{"compound": "hydrogen in-diffusion at the ferromagnetic cobalt(0001) surface", "system": "the most weakly bound atom of an adsorbed layer of 14.7 H atoms/nm² (7 per cell), with the others left on the surface, from its most stable site up to 2.15 Å deep to that 2.15 to 4.3 Å deep, no tunneling", "method": "r²SCAN+rVV10 + harmonic transition-state theory on rescaled rev-vdW-DF2 geometries and vibrations", "remark": "not checked against measurements", "log10 of the rate constant in s⁻¹ (200 °C)": 5.6, "log10 of the rate constant in s⁻¹ (300 °C)": 6.9, "log10 of the rate constant in s⁻¹ (400 °C)": 7.8}
{"compound": "β-Si3N4(0001) with 6.0 NH2 and 6.0 NH per nm²", "system": "band of the less bonded N-H stretch of hydrogen-bonded NH2 bonded to Hf and Si (one mode per cell) at the reacting site before the step N-HfCl3* + NH3 → N-HfCl2(NH2)* + HCl (earlier: HfCl4 binds at N-H and loses Cl as HCl), 1.5 nm² cell", "method": "rev-vdW-DF2", "mean length of the stretching bonds [Å]": 1.027}
{"compound": "atomic tungsten adsorbed on the Si-terminated (112) surface of tetragonal WSi2 with 12.1 preadsorbed silicon atoms per nm²", "system": "1.24 nm² cell", "method": "rev-vdW-DF2", "remark": "the surface itself rearranges; the layer rearranges into a higher form than its reference, and a lower one may exist", "shortest bond from adsorbate W to surface Si [Å]": 2.54, "shortest bond from adsorbate W to surface W [Å]": 3.22}
{"compound": "In2O3 (amorphous)", "system": "O atom (bonded to 3 In; 3.62 Å from the defect) at interstitial H (charge -1; as H on metal; nearest metals In at 1.9 Å, In at 2.0 Å, In at 2.9 Å, In at 3.3 Å and In at 3.4 Å)", "method": "LAK on r²SCAN geometries", "remark": "such values missed their lab check; a learned potential made the glass; the structure isn't a minimum in HSE06; usually not the lowest form at this charge", "quadrupole coupling C_Q of ¹⁷O [MHz]": 4.98}
{"compound": "amorphous oxide of Ga and Zn in the atomic ratio 5:1", "system": "Ga atom (bonded to 5 O at 1.85 to 2.07 Å) (the lower in coupling of 2 such), defect-free, quenched sample 6", "method": "r2SCAN meta-GGA", "remark": "such values missed their lab check; a learned potential made the glass", "quadrupole coupling C_Q of ⁷¹Ga [MHz]": -19.2, "field-gradient asymmetry η": 0.47}
{"compound": "O vacancy with added SH near the interface of amorphous SiO2 on amorphous InGaZnO4", "system": "1.3 Å into the amorphous InGaZnO4 from interface 1", "method": "HSE06 hybrid DFT", "remark": "one site in one model; the passivant doesn't stay bonded at the defect; this method missed its lab check", "isotropic S-33 hyperfine coupling of the atom with the most spin (charge state +4) [MHz]": 30.8}
{"compound": "Ni2Si", "space_group": "Pnma", "system": "Y on Ni's site, the lowest of the inequivalent sites", "method": "r2SCAN meta-GGA", "remark": "not checked against measurements", "solution energy (against bulk Y and bulk Ni) [eV]": 2.16}
{"compound": "WS2", "system": "recoiling S atom, 2H polytype, bonded to 3 W, 150-atom cell at 0 K, at r2SCAN+rVV10's lattice, kicked along [-0.18 -0.82 1 0.12], 50° from pointing at a bonded neighbour, on a line that passes 0.8 Å from the W atom 3.9 Å ahead, one trajectory after a recoil of 11.9 eV", "method": "r²SCAN molecular dynamics", "kinetic energy of the struck atom (at 3.98 fs) [eV]": 11.13, "kinetic energy of the struck atom (at 5.36 fs) [eV]": 10.52, "kinetic energy of the struck atom (at 8.24 fs) [eV]": 8.86, "kinetic energy of the struck atom (at 13.16 fs) [eV]": 5.99, "kinetic energy of the struck atom (at 19.18 fs) [eV]": 4.08, "kinetic energy of the struck atom (at 26.4 fs) [eV]": 2.86}
{"compound": "amorphous In-Zn oxide (In:Zn = 1:3)", "system": "O atom (bonded to 2 In and 2 Zn; 3.83 Å from the defect) at an O vacancy holding two H (charge +2; as one H on metal and a hydroxyl; the missing O was bonded to 3 In and 1 Zn; nearest metals Zn at 1.7 Å, In at 2.0 Å, In at 2.6 Å, In at 3.0 Å and In at 3.6 Å)", "method": "r2SCAN meta-GGA", "remark": "not checked against measurements; a learned potential made the glass; without the cell's charged background, about 0.2 eV higher per unit of positive charge; with the core hole its sign may differ", "initial-state O 1s binding-energy shift (relative to its element's mean in the defect-free film) [eV]": 0.33, "initial-state O 1s binding-energy shift (relative to the same atom without the defect) [eV]": 0.15}
{"compound": "ZrSi2", "space_group": "Cmcm", "system": "La on Zr's site, rich limits set by the pure elements or spontaneous vacancies, ignoring other compounds", "method": "PBEsol on r²SCAN geometries", "remark": "not checked against measurements", "solution energy (Zr-rich, La from bulk La) [eV]": 1.90, "solution energy (Si-rich, La from bulk La) [eV]": -0.37}
{"compound": "formation of [Ta(HPO4)(H2PO4)(OH)3]⁻ from aqueous [Ta(H2PO4)2(OH)3(H2O)] with release of H2O and H⁺", "system": "ligand, in any protonation state: phosphate", "method": "r²SCAN-D4/SMD//B3LYP-D4 with no outer waters and a literature proton hydration energy", "remark": "the same calculation in ωB97M-V/SMD missed its lab check; the method's mean absolute error on like measurements is 4.0 log units", "pKa at 25 °C": 1.9}
{"compound": "GaAs (F-43m) with Y on 6.25% of the Ga sites (1.4×10²¹ cm⁻³)", "system": "periodic array of neutral dopants, at the undoped r2SCAN lattice, no spin-orbit coupling", "method": "HSE06 on r²SCAN geometries", "remark": "not checked against measurements", "mean energy of the lowest Y d level in the conduction band (above the valence band edge) [eV]": 2.76, "bottom of the lowest Y d level in the conduction band (above the valence band edge) [eV]": 2.47, "top of the lowest Y d level in the conduction band (above the valence band edge) [eV]": 2.96, "filling of the lowest Y d level in the conduction band [%]": 0.0, "share on Y of the lowest Y d level in the conduction band [%]": 49}
{"compound": "hydroxylated α-Al2O3(0001) (15.3 bridging OH/nm²)", "system": "band of the O-H stretch of weakly hydrogen-bonded OH bonded to two Al (the higher in wavenumber of 2 such; one mode per cell) at the reacting site before the step O-SiMe3* + AlMe3 → O-AlMe2* + SiMe4 (earlier: SiMe3(NMe2) binds at O-H and loses NMe2 as HNMe2), 1.4 nm² cell", "method": "r²SCAN+rVV10", "remark": "such values missed their lab check in r2SCAN+rVV10; rough for a hydrogen-bonded group", "anharmonic wavenumber (Morse estimate) [cm-1]": 3699}
{"compound": "Si", "system": "In(Si)–Au(Si) center, charge -1, spin 1/2, about Cs symmetry, nucleus: Si with 3 Si at 2.32 to 2.36 Å and 1 Au at 2.38 Å, with the most spin, mean of 2 alike", "method": "DD-PBE0 on HSE06 geometries", "remark": "the isotropic part lacks core polarization", "isotropic ²⁹Si hyperfine coupling a [MHz]": -82.2, "axial ²⁹Si hyperfine coupling b (A∥ = a + 2b) [MHz]": -20.3}
{"compound": "a-HfO2 (6.7 OH/nm²)", "system": "N atom (in C6H18N3Zr; bonded to 2 C and Zr; one of 3 alike) of the adsorbed product of the step O-H* + Zr(NMe2)4 → O-Zr(NMe2)3* + HNMe2, coverage 0.84 per nm²", "method": "r²SCAN+rVV10", "remark": "one small patch, and a learned potential made the glass; the product may have lower forms", "bond length N-C [Å]": 1.45, "bond length N-Zr [Å]": 2.09, "height above the adsorbate-free surface's top heavy atom [Å]": 1.4}
{"compound": "monoclinic ZrO2", "system": "Ga(Zr)–C(O) center, charge 0, spin 1/2, on the O site with 3 Zr at a mean 2.09 Å, about C1 symmetry, nucleus: O with 1 C at 1.43 Å and 3 Zr at 2.17 to 2.30 Å, 1.43 Å from the atom with the most spin", "method": "HSE06 hybrid DFT", "remark": "this charge is never the stable one", "net p spin on the atom (in its PAW sphere) [electrons]": 0.058}
{"compound": "aqueous-phase reaction of F⁻ with the gallium silicate model cluster SiF3–OGa(OH)2(H2O) that breaks the Si–O bond", "system": "3 further explicit waters, etchant at 1 mol/L, associative path", "method": "r²SCAN-D4/SMD//B3LYP-D4", "remark": "this method missed its lab check; the change with temperature is unreliable; the metal has fewer neighbors than in many solids, so may react far more easily than its film; the metal may hold too few waters; forms with a further bridge, which can be much lower, were left out", "log10 of the Eyring rate per bond in s⁻¹ (80 °C, 1 mol/L of etchant)": 8.6}
{"compound": "amorphous phase of WO3", "system": "reaction W-O + H2 → W-H + H-O of one molecule with one W-O bond, at one 1.69 Å bond picked as typical, with the attacked W bonded to 5 O, and the leaving O to 1 W", "method": "rev-vdW-DF2 on r²SCAN+rVV10 geometries", "remark": "barely checked against measurements; a learned potential made the glass; its cells are open ones, with large voids; probably about 0.2 eV too low, to judge by coupled cluster on molecules; the search is unsure in glasses with a metal; reducing the cations instead may be far more favourable; the attacked bond doesn't fully break", "transition-state energy (relative to the free gas and the empty glass) [eV]": 1.75, "activation barrier (from the molecule's lowest state beside the bond) [eV]": 1.80}
{"compound": "wurtzite ZnO with 4.17% of the anions replaced by S", "system": "stress-free, Zn48O46S2 cell, lowest unconstrained path found for polarization reversal in 48 formula units", "method": "r²SCAN+rVV10", "volume per cation site (at the transition state) [Å³]": 24.49, "c/a ratio (at the transition state)": 1.624, "theoretical band gap (at the transition state) [eV]": 1.2}
{"compound": "amorphous oxide of Ga and Zn in the atomic ratio 1:2", "system": "Ga atom (neighbours O at 1.80, 1.83, 1.84 and 1.88 Å; nearest metal Ga at 3.05 Å), defect-free, quenched sample 3", "method": "r2SCAN meta-GGA", "remark": "not checked against measurements; a learned potential made the glass", "initial-state Ga 1s binding-energy shift (relative to its element's mean in the defect-free film) [eV]": 0.29}
{"compound": "Ir(111) (clean surface)", "system": "ordered monolayer of the phosphonic acid C11H25O4P (R-PO(OH)2 → RPO3H* + ½ H2, R = 11-hydroxyundecyl)", "method": "BEEF-vdW on rev-vdW-DF2 geometries", "remark": "this kind of calculation missed its lab check", "packing density with the lowest energy per molecule (out of 3.93, 4.49 and 5.24) [molecules/nm²]": 3.93}
{"compound": "surface step Zn(C2H5)2* → Zn(C2H5)* + C2H5* on Mo (110) precovered by 2.3 (Cp) per nm²", "system": "1.75 nm² cell", "method": "harmonic transition-state theory on rev-vdW-DF2", "remark": "this method missed its lab check on clean surfaces' barriers; no saddle was found on the path; may be too fast, as any rise to the separated fragments isn't counted", "log10 of the forward rate constant in s⁻¹ (200 °C)": 12.7, "log10 of the forward rate constant in s⁻¹ (300 °C)": 12.9, "log10 of the forward rate constant in s⁻¹ (400 °C)": 13.1, "log10 of the reaction probability per collision from the gas (300 °C, if the layer doesn't block it)": 0.0}
{"compound": "InGaZnO4 (space group R3m) with 1.56% S substitution on the O sublattice (7.7×10²⁰ cm⁻³)", "system": "crystal with Ga and Zn in separate layers, periodic array of neutral dopants, site beside 1 Ga and 3 Zn, at the undoped r2SCAN lattice, site symmetry 3m, no spin-orbit coupling", "method": "TASK on r²SCAN geometries", "remark": "the same calculation in HSE06 missed its lab check; another form is close in energy, and other methods may prefer it", "theoretical change in the band gap on doping (between the host-like band edges) [eV]": -0.141}
{"compound": "CuCl2(001)", "system": "reaction Cu* + 2 Cl* + NH3(g) → Cu vacancy + CuCl(NH2)(g) + HCl(g) at a top Cu atom (originally bonded to 4 Cl), 1.67 nm² cell", "method": "RPBE//r²SCAN+rVV10", "remark": "r2SCAN+rVV10 missed its lab check on which materials etch; a lower magnetic state may exist; its electronic state is in doubt", "overall reaction energy per atom removed [eV]": 1.73}